compound  symmetry  system  theory  remark  common logarithm of the equilibrium P-to-host atom ratio in solid solution at 100 °C  common logarithm of the equilibrium P-to-host atom ratio in solid solution at 400 °C  common logarithm of the equilibrium P-to-host atom ratio in solid solution at 800 °C
AlMo₃  Pm3̄n  interstitial P, under 1 bar each of PH3 and H2, if no compound forms  r2SCAN+rVV10 on rescaled r2SCAN geometries  not checked against measurements  -55.2  -30.1  -18.4
TaN  P6̄m2  interstitial P, P takes a site of N and pushes that atom out, under 1 bar of P2, if no compound forms  r2SCAN+rVV10 on rescaled r2SCAN geometries  not checked against measurements; the small cell strains the interstitial, raising its energy  -89.5  -51.7  -34.1